Calculated properties

## ZnInGaO4 (space group R3m), Ce on Ga's site, ordered model, charge +1
PBEsol results
remark: its small supercell probably lowers the symmetry
Ce–O distance to the 3 nearest O neighbors: 2.13 Å
radial force constant kr between Ce and each of its 3 nearest O neighbours: 10.7 eV/Å²
Ce–O distance (4th nearest O atom): 2.14 Å
bond-stretching force constant k between Ce and its 4th closest O atom: 8.7 eV/Å²
Ce–O distance (5th nearest O atom): 2.15 Å
bond-stretching force constant k between Ce and its 5th closest O atom: 7.5 eV/Å²